Computed values

## reaction Ni(CH2CHCH2)(Cp)* → Ni(CH2CCH2)(Cp)* + H* on Ni-terminated δ-Ni2Si(100) (axes b < a < c) precovered with 22.9 Ni per nm², 1.05 nm² cell
harmonic transition-state theory on RPBE//rev-vdW-DF2 results
remark: the program warned about an electronic state; may be too fast, as any rise to the separated fragments isn't counted
log10 of the reactive sticking coefficient at 300 °C: -0.1

## the reaction Ir(EtCp)(chd)* → Ir(cyclo[C(CHCH3)CHCHCHCH])(chd)* + H* on Ir(211) precovered with 7.7 CO per nm², 1.82 nm² cell, chd: 1,3-cyclohexadiene
harmonic transition-state theory on rev-vdW-DF2 results
remark: this method missed its lab check on clean surfaces' barriers; the barrier may be far too high, as the path may not begin at the reactant's lowest pose; may be too fast, as any rise to the separated fragments isn't counted
common logarithm of the reaction probability per surface collision from the gas phase at 300 °C, layer blocking not included: -0.2

## reaction Ru(hfac)2(CO)2* → Ru(CF3C(O)CC(CF3)O)(hfac)(CO)2* + H* on Ru(0001) precovered with 3.8 NH per nm², 1.59 nm² cell, hfac: hexafluoroacetylacetonate
harmonic transition-state theory on RPBE//rev-vdW-DF2 results
remark: any barrier to entering the layer is left out; may be too fast, as any rise to the separated fragments isn't counted
common logarithm of the reaction probability per surface collision from the gas phase at 300 °C, layer blocking not included: -33.0

## Al(CH3)2Cl(ad) → Al(CH3)2(ad) + Cl(ad) on Al/Ni-terminated NiAl(110) precovered with CH3 at 7.5 × 10¹⁴ cm⁻², 0.94 nm² cell
harmonic transition-state theory on rev-vdW-DF2 results
remark: this method missed its lab check on clean surfaces' barriers; the layer has a lower arrangement that the search missed; the barrier may be far too high, as the path may not begin at the reactant's lowest pose; the layer rearranges into a higher form than its reference, and a lower one may exist; any barrier to entering the layer is left out
common logarithm of the reaction probability per surface collision from the gas phase at 300 °C, layer blocking not included: -9.5